Task: estimate the r²SCAN result for Cu₁₄MnPd (Amm2).
Answer: cell volume per atom 12 A^3/atom

Q: What does r²SCAN give for IrPdZn₅ (P4/mmm)?
A: The cell volume per atom is 15 A^3/atom.